Simulation summary

Fe2AsCl (space group P4mm), sheet, 2 layers by rev-vdW-DF2 => mean nearest-neighbour (NN) spacing 2.426 angstrom, thickness t measured between outermost atomic centres 9.517 angstrom, average layer-to-layer distance 6.066 angstrom
Li2Zn (11-20) (space group #160), film 5.7 angstroms in thickness by PBE => mean nearest-neighbour (NN) spacing 2.627 angstrom, z_max − z_min of the slab's atomic positions 4.959 angstrom, minimum distance between any two atoms 2.541 angstrom
WN (space group P63mc), (10-10) surface, 7.6 Å film by PBE => mean nearest-neighbour (NN) spacing 1.986 angstrom, z_max − z_min of the slab's atomic positions 5.981 angstrom, minimum distance between any two atoms 1.929 angstrom
Rb2OsBr6 (111) (space group #225), film 11.9 angstroms in thickness by PBEsol => mean nearest-neighbour (NN) spacing 2.718 angstrom, z_max − z_min of the slab's atomic positions 8.844 angstrom, minimum distance between any two atoms 2.475 angstrom
In3Ga2P2As3 (space group R3m), (11-20) surface, 8.4 Å film by PBE => mean nearest-neighbour (NN) spacing 2.490 angstrom, z_max − z_min of the slab's atomic positions 7.229 angstrom, minimum distance between any two atoms 2.346 angstrom
PtNiGeSi (space group Pmn21), (100) surface, 7.0 Å film by PBEsol => mean nearest-neighbour (NN) spacing 2.329 angstrom, z_max − z_min of the slab's atomic positions 5.580 angstrom, minimum distance between any two atoms 2.224 angstrom
CaAg2P2 (100) (space group #139), film 4.2 angstroms in thickness by PBE => mean nearest-neighbour (NN) spacing 2.520 angstrom, z_max − z_min of the slab's atomic positions 2.178 angstrom, minimum distance between any two atoms 2.317 angstrom
Mg3Cd, (10-11) film, about 7 Å thick, with Ag for the outermost Cd by PBEsol => mean nearest-neighbour (NN) spacing 2.856 angstrom, thickness t measured between outermost atomic centres 6.717 angstrom, dNN between a substituted site and the rest of the film 2.765 angstrom